| Formula | Space group | Case | Theory | Density of states within about 0.2 eV of the Fermi level [states/eV per atom] |
|---|---|---|---|---|
| Sb2GaAs3 | Imm2 | on the lattice of In2GaAs3 | r²SCAN | 0.495 |